As2Se3, sheet, +2.4% uniaxial strain along a shortest lattice vector / DFT-LDA / E(ε) − E(0): 3.548 meV/atom / 2D uniaxial stress σ (positive in tension): 1.484 N/m
high-temperature clinoenstatite (magnesium metasilicate) / PET-OMat-S+D3(BJ) (machine-learned potential) / energy relative to the C2/m phase: -202.0 meV/atom
Ge3Si2Sn (P3m1), -1.5% uniaxial strain along [1-100] / MACE-MPA-0 (machine-learned potential) / average volume per atom: 24.0 A^3/atom
GeO8Si2Sn (Cmmm) / GGA-PBEsol / lattice constant a: 6.146 Å / length of lattice vector b: 6.300 Å / lattice constant c: 5.754 Å / mass per unit volume: 5.598 g/cm3 / avg. NN distance rNN: 1.825 Å / shortest O–neighbor distance in the first coordination shell: 1.780 Å
Li5Mn2Ni5O12 (C2) / PBE+U / formation energy: -1.75 eV per atom
CoIr2Si6 (P-3m1), +1% uniaxial strain along [1-100] / PET-MAD-S 1.6 (machine-learned potential) / average volume per atom: 14.4 A^3/atom
Ge5Si3 (P3m1) / GGA-PBEsol (remark: without LO-TO splitting) / highest-frequency Γ mode without LO–TO splitting: 473 1/cm
MoVN2 (P-6m2) / rSCAN / mean density of states in a window of roughly ±0.2 eV centred on EF: 0.416 states/eV per atom / average Fermi velocity: 3.643 10⁵ m/s
GeNb2Si3Ti2 (Pmm2) / GGA-PBEsol / mean density of states in a window of roughly ±0.2 eV centred on EF: 0.506 states/eV per atom
AuSn4 (Ccce), +1.2% uniaxial strain along [001] / PET-OMAD-S (machine-learned potential) / E(ε) − E(0): 0.586 meV/atom / applied uniaxial stress (σ > 0 for tension): 0.627 GPa
MoNbSSe3 (P3m1) / r²SCAN+rVV10 / lattice constant a: 3.353 Å / lattice constant c: 25.61 Å / mass per unit volume: 6.096 g/cm3 / avg. NN distance rNN: 2.524 Å
yttrium hafnate pyrochlore / SevenNet-0 (machine-learned potential) (remark: without LO-TO splitting) / highest-frequency Γ mode without LO–TO splitting: 781 1/cm